Computed values

Crystal  Space group  Functional  Formation enthalpy [eV/atom]
trigonal ordered Hf<sub>0.375</sub>Zr<sub>0.625</sub>N  P3m1, trigonal  PET-MAD-S 1.6 (machine-learned potential)  -1.96
tetragonal SnMgSb<sub>2</sub>  I-42d, tetragonal  PBEsol  -0.10